DFT results

r2SCAN shifted to the HSE06 gap run on Mg6MnS8 [Fm-3m] finished: refractive index extrapolated to infinite wavelength = 2.50, electronic dielectric constant = 6.25, refractive index at 589 nm = 3.02, energy at which direct absorption first reaches 1 per micrometre = 1.81 eV, theoretical absorption onset relative to the band gap = 0.47 eV, energy at which direct absorption first reaches 10 per micrometre = 2.05 eV
r2SCAN shifted to the HSE06 gap run on Cd2PdPuO6 [C2/m] finished: refractive index extrapolated to infinite wavelength = 2.46, electronic dielectric constant = 6.06, refractive index at 589 nm = 3.10, Δn (long-wavelength limit) = 0.267, double refraction for 589 nm light = 1.062, energy at which direct absorption first reaches 1 per micrometre = 2.04 eV
r2SCAN shifted to the HSE06 gap run on Zr(SeO4)2 [Pnma] finished: refractive index extrapolated to infinite wavelength = 1.85, electronic dielectric constant = 3.42, refractive index at 589 nm = 1.88, Δn (long-wavelength limit) = 0.024, double refraction for 589 nm light = 0.024, νd = 40
r2SCAN shifted to the HSE06 gap run on TlNpNbO6 [P-31c] finished: refractive index extrapolated to infinite wavelength = 2.14, electronic dielectric constant = 4.60, refractive index at 589 nm = 2.24, Δn (long-wavelength limit) = 0.210, double refraction for 589 nm light = 0.241, νd = 15
r2SCAN shifted to the HSE06 gap run on Ca2InRhO6 [P2_1/c, no. 14] finished: refractive index extrapolated to infinite wavelength = 2.69, electronic dielectric constant = 7.26, refractive index at 589 nm = 2.74, Δn (long-wavelength limit) = 0.233, double refraction for 589 nm light = 0.604, energy at which direct absorption first reaches 1 per micrometre = 1.41 eV
r2SCAN+U shifted to the HSE06 gap run on Na3CoIn3O8 [R-3m, no. 166] finished: refractive index extrapolated to infinite wavelength = 2.00, electronic dielectric constant = 4.01, refractive index at 589 nm = 2.10, Δn (long-wavelength limit) = 0.183, double refraction for 589 nm light = 0.226, νd = 12
r2SCAN shifted to the HSE06 gap run on AcAgF4 [P4/mmm, no. 123] finished: refractive index extrapolated to infinite wavelength = 1.58, electronic dielectric constant = 2.49, refractive index at 589 nm = 1.59, Δn (long-wavelength limit) = 0.009, double refraction for 589 nm light = 0.009, νd = 77
r2SCAN+rVV10 shifted to the HSE06 gap run on Rb2Al2P2S9 [Pmn2_1, no. 31] finished: refractive index extrapolated to infinite wavelength = 2.04, electronic dielectric constant = 4.16, refractive index at 589 nm = 2.11, Δn (long-wavelength limit) = 0.042, double refraction for 589 nm light = 0.053, νd = 20
r2SCAN shifted to the HSE06 gap run on Cs2NbO4H [Cmc2_1, no. 36] finished: refractive index extrapolated to infinite wavelength = 1.64, electronic dielectric constant = 2.70, refractive index at 589 nm = 1.66, Δn (long-wavelength limit) = 0.022, double refraction for 589 nm light = 0.023, νd = 41
r2SCAN+U shifted to the HSE06 gap run on SnMoF5 [C2/c, no. 15] finished: refractive index extrapolated to infinite wavelength = 1.76, electronic dielectric constant = 3.08, refractive index at 589 nm = 1.80, Δn (long-wavelength limit) = 0.061, double refraction for 589 nm light = 0.072, νd = 25
r2SCAN shifted to the HSE06 gap run on Na2PtS3 [C2/m, no. 12] finished: refractive index extrapolated to infinite wavelength = 2.75, electronic dielectric constant = 7.56, refractive index at 589 nm = 3.25, Δn (long-wavelength limit) = 0.319, double refraction for 589 nm light = 0.585, energy at which direct absorption first reaches 1 per micrometre = 2.31 eV
r2SCAN shifted to the HSE06 gap run on Rb3LaAc2O6 [C2/m, no. 12] finished: refractive index extrapolated to infinite wavelength = 1.84, electronic dielectric constant = 3.39, refractive index at 589 nm = 1.87, Δn (long-wavelength limit) = 0.069, double refraction for 589 nm light = 0.076, νd = 36